Co_3/Si(100)-(2×1) with each dimer capped by one OH and one H, all OH groups lying along one side of the row, lowest form found, including any reaction with the surface / r2SCAN+rVV10 (remark: this method missed its lab check; may include a change of the surface itself; an atom lies within the surface; the lowest form lies wholly beneath the top layer; it reacts with the surface, and a lower structure may well be missing; the reference is hcp Co, though this method puts fcc lower) / ΔE per atom relative to bulk metal 1.19 eV
Re_3/TiO₂(110) (rutile, clean surface), lowest form found, unreacted with the surface / rev-vdW-DF2 (remark: the same calculation in r2SCAN+rVV10 missed its lab check; depends on the slab's thickness) / ΔE per atom relative to bulk metal 3.10 eV / energy released per atom on forming the adsorbed cluster from free gas-phase atoms (positive if exothermic) 4.99 eV